Task: estimate the HSE06 result for tetragonal HgCdGeSiP4 in I-4, tetragonal.
Answer: calculated electronic band gap 1.7 eV